monoclinic NiCoCl4 in P2/m by r2SCAN+U+rVV10 => average volume per atom 20.4 Å³/atom